First-principles data

At the ωB97X-D3(BJ) level, the reaction MoOCl3(g) + Si2H6(g) → MoO(SiH3)Cl2(g) + SiH3Cl(g) shows an entropy change of the reaction at 298 K and 1 bar of -2.4 J/(mol K) and a ZPE contribution to the enthalpy of reaction of 3.0 kJ/mol. At the HSE06 band edges on the r2SCAN+rVV10 line-up level, a w-AlN(0001) capacitor (W(110) electrodes, shorted, V = 0) (film: 6 cation layers, single domain, electrodes: BCC W strained to film, interfaces: abrupt) (remark: this method missed its lab check; the film is so thin that its interfaces distort its middle) shows an EC − EF at the interface that the polarisation points away from of 2.18 eV, an electron barrier Φe at the interface with positive bound polarization charge of 3.06 eV, a p-type SBH (polarization away from the interface) of 3.52 eV and a depth of the valence-band maximum below the electrode Fermi level (P toward the interface) of 2.64 eV. According to ωB97M-V//ωB97X-D3(BJ), dissociative electron attachment to gas-phase YOBr yielding YBr⁻ + O (remark: not checked against measurements) has a thermochemical threshold Eth(0 K) of 5.98 eV. At the r2SCAN ΔSCF on r2SCAN+rVV10 geometries level, a surface Hf atom (bonded to 6 O, and to N of the adsorbate; 3.2 Å below the adsorbate-free surface's top heavy atom) beside intact adsorbed imidazole on amorphous HfO2 surface at a coverage of 6.7 OH per nm² (adsorbed at a surface density of 0.84 × 10¹⁴ per cm²) (remark: its lab check passed, but had no case like this; one small patch, and a learned potential made the glass; less sure for a transition metal in a compound) shows a Hf 4f7/2 BE shift from the substrate signal of 0.25 eV, an initial-state part of BE(Hf 4f7/2) − BE(substrate Hf 4f7/2) of 0.17 eV and a Hf 4f7/2 final-state shift vs. the substrate line of 0.08 eV. According to harmonic transition-state theory on r2SCAN+rVV10//rev-vdW-DF2, Ti(NH)Cl2* + H* -> Ti(NH)Cl* + HCl* on N/Ti-terminated TiN (100) (remark: the same calculation in rev-vdW-DF2 missed its lab check on barriers; the path may rise further; a much lower path may exist; only an estimate, as no saddle converged; a reactant or product has no intact minimum) has a base-10 logarithm of the per-site forward rate constant in s⁻¹ at 200 °C and unit coverages of -17.9, a base-10 logarithm of the per-site forward rate constant in s⁻¹ at 300 °C and unit coverages of -12.8 and a base-10 logarithm of the per-site forward rate constant in s⁻¹ at 400 °C and unit coverages of -9.1. At the r2SCAN+rVV10 level, polar orthorhombic (Pca21) Hf0.5Zr0.5O2 with Y on 3.12% of the cation sites and Ta on 3.12% of the cation sites (0 GPa, Hf15Zr15YTaO64 quasirandom supercell, single configuration) shows a Z*(Y), mean of 4.02 e, a Z*(Hf), mean of 5.25 e, a Z*(Zr), mean of 5.33 e, a Z*(Ta), mean of 6.24 e and a Z*(O), mean of -2.64 e. At the r2SCAN on HSE06 geometries level, interstitial Zr in monoclinic ZrO2 in P21/c (charge -1, spin 1/2, about C1 symmetry, nucleus: Zr with 7 O at 2.04 to 2.34 Å, 4.19 Å from the atom with the most spin) (remark: hardly checked against measurements for such a metal; much of the isotropic part may be the PAW potential's error; the isotropic part is numerically unsure by about 3 MHz; the orbital term is left out, and may be large; the isotropic part lacks core polarization; in a test radical the isotropic part was over 25% off the all-electron value) shows an isotropic ⁹¹Zr HFCC of -5.45 MHz. At the RPBE level, Cu (copper) in Fm-3m (remark: not checked against measurements) shows a ρλ at constant λ of 6.92 ×10⁻¹⁶ Ω m². According to r2SCAN+rVV10//rev-vdW-DF2, Co(iPr-amd)2 adsorbed on Co/Si-terminated CoSi(100) (iPr-amd: N,N'-diisopropylacetamidinate) (remark: the same calculation in rev-vdW-DF2 missed its lab check; the energy of spin polarization is rev-vdW-DF2's; close to its periodic image, so may depend on the cell's size; may be bound too weakly, as this method favours another spin; the slab's lower magnetic state isn't used) has an Ead (negative = bound) of -3.99 eV. At the rev-vdW-DF2 level, AlHI2 on Al-terminated γ-TiAl(110) (remark: this method missed its lab check on binding energies) shows an adsorption Gibbs free energy ΔG_ads(T, p) at T = 200 °C and p = 10 Pa, harmonic approximation of -0.90 eV, an adsorption Gibbs free energy ΔG_ads(T, p) at T = 300 °C and p = 10 Pa, harmonic approximation of -0.63 eV and an adsorption Gibbs free energy ΔG_ads(T, p) at T = 400 °C and p = 10 Pa, harmonic approximation of -0.36 eV. According to RPBE ΔSCF on r2SCAN+rVV10 geometries, a surface Ru atom (bonded to 6 Al and 4 Ru, and to Si of the adsorbate; 0.1 Å above the adsorbate-free surface's top heavy atom; one of 2 alike) beside intact adsorbed SiH2 on bare RuAl(110) surface (adsorbed at a surface density of 1.00 × 10¹⁴ per cm²) (remark: its lab check passed, but had no case like this; its calibration, in a metal, may not carry over; at best metastable, as a reacted form is lower) has a binding energy of the Ru 3d5/2 photoemission line (zero at the Fermi level, calibrated using one measured line) of 278.82 eV. According to r2SCAN+rVV10 on rescaled rev-vdW-DF2 geometries, interstitial H in the Mo(110) subsurface (6 H* per cell, areal density 10.7 nm⁻², weakest-binding one moved to its minimum-energy site in the first 2.15 Å under the surface, other H* staying adsorbed) (remark: the same calculation in rev-vdW-DF2 missed its lab check on pure metals) has an E_rel with respect to H_ads of 1.11 eV.